[r2SCAN+rVV10] amorphous SiO2 with 4.1 OH per nm², reaction O-SiH2(NHtBu)* + H2O → O-SiH2(OH)* + tBuNH2 (co-reactant's ligand exchange; following O-H* + SiH2(NHtBu)2 → O-SiH2(NHtBu)* + tBuNH2; the grafted Si is bonded to one O of the surface), 1.45 nm² cell (remark: one patch of a glass that a learned potential made): TS distance between the Si and O atoms that become bonded = 2.87 angstrom, TS distance between the H and O atoms that become bonded = 1.91 angstrom, TS distance between the H and N atoms that become bonded = 1.33 angstrom, transition-state interatomic distance of the O–H bond broken in the reaction, smaller of two values = 0.97 angstrom, R(O-H) in the transition-state geometry, longer of the two bonds broken = 1.18 angstrom, transition-state interatomic distance of the Si–N bond broken in the reaction = 1.79 angstrom
[r2SCAN+rVV10] Si(111), with one Br on each top Si atom, etch step (*Si)3SiBr + H2O(g) → (*Si)2SiBr(OH) + *SiH (H2O breaking the Si-Si back bond), 1.15 nm² cell: Si-O distance at the transition state (a bond that the reaction forms) = 1.72 Å, Si-H distance at the transition state (a bond that the reaction forms) = 1.75 Å, oxygen–hydrogen separation in the transition state for the bond that breaks = 1.11 angstrom, scissile Si–Si bond length in the transition-state geometry = 3.42 angstrom, transition-state imaginary frequency ν‡ (lower limit) = 338 1/cm